First-principles data

[DFT-HSE06] Gd2CuO4 (I4/mmm), Cu 2p3/2 core level: core-level binding energy referenced to the VBM = 929.78 eV
[DFT-r2SCAN] Cu3Ta7O19 (P63/m), Ta 4f core level, reference: tantalum, in space group 229: core-level binding energy referenced to the VBM = 25.33 eV, chemical shift of the core level = 3.73 eV, initial-state shift = 2.29 eV, screening correction to the initial-state core-level shift = 1.44 eV
[DFT-HSE06] In4AsP3 (P-43m), As 3d5/2 core level: core-level binding energy referenced to the VBM = 39.61 eV
[DFT-r2SCAN] Li4Ta3NbO12 (R3), Nb 3d core level, reference: niobium, in space group 229: core-level binding energy referenced to the VBM = 204.53 eV, chemical shift of the core level = 2.23 eV, initial-state shift = 0.41 eV, screening correction to the initial-state core-level shift = 1.82 eV
[DFT-r2SCAN] orthorhombic Mg3V2O8 (Cmce, No. 64), V 2p core level, reference: vanadium, in space group 229: core-level binding energy referenced to the VBM = 514.56 eV, chemical shift of the core level = 2.46 eV, initial-state shift = 0.27 eV, screening correction to the initial-state core-level shift = 2.18 eV
[DFT-r2SCAN] orthorhombic Sb2Se3, Sb 3d core level, reference: antimony, in space group 166: core-level binding energy referenced to the VBM = 528.48 eV, chemical shift of the core level = 0.28 eV, initial-state shift = -0.27 eV, screening correction to the initial-state core-level shift = 0.55 eV
[DFT-HSE06] MgZn3O4 (Pmn21), Zn 2p3/2 core level: core-level binding energy referenced to the VBM = 1016.30 eV
[DFT-HSE06] triclinic Ca2V2O7 (P-1, No. 2), Ca 2p3/2 core level: core-level binding energy referenced to the VBM = 342.66 eV
[DFT-r2SCAN] SmAlO3 (Pnma), O 1s core level, reference: IrO2, in space group 136: core-level binding energy referenced to the VBM = 528.06 eV, chemical shift of the core level = -1.94 eV, initial-state shift = -3.96 eV, screening correction to the initial-state core-level shift = 2.02 eV
[DFT-r2SCAN] hexagonal BaZn(BO3)F (P-6, No. 174), Zn 2p core level, reference: zinc, in space group 194: core-level binding energy referenced to the VBM = 1019.91 eV, chemical shift of the core level = -1.89 eV, initial-state shift = -4.47 eV, screening correction to the initial-state core-level shift = 2.59 eV
[DFT-r2SCAN] tetragonal TlBO2 (P41, No. 76), Tl 4f core level, reference: thallium, in space group 194: core-level binding energy referenced to the VBM = 117.22 eV, chemical shift of the core level = -0.58 eV, initial-state shift = -2.35 eV, screening correction to the initial-state core-level shift = 1.77 eV
[DFT-HSE06] orthorhombic InGaN2 (Pmc21, No. 26), N 1s core level: core-level binding energy referenced to the VBM = 394.56 eV
[DFT-r2SCAN] tetragonal Ag2MgSnS4 (I-4, No. 82), Mg 2p core level, reference: magnesium, in space group 194: core-level binding energy referenced to the VBM = 49.74 eV, chemical shift of the core level = 0.24 eV, initial-state shift = -1.09 eV, screening correction to the initial-state core-level shift = 1.33 eV
[DFT-HSE06] BaCu2Si2O7 (Pnma), O 1s core level: core-level binding energy referenced to the VBM = 527.66 eV
[DFT-r2SCAN] Bi2In4S9 (P21/m), In 3d core level, reference: indium, in space group 139: core-level binding energy referenced to the VBM = 443.58 eV, chemical shift of the core level = -0.32 eV, initial-state shift = -1.18 eV, screening correction to the initial-state core-level shift = 0.86 eV
[DFT-HSE06] In3GaO6 (Ia-3), O 1s core level: core-level binding energy referenced to the VBM = 526.57 eV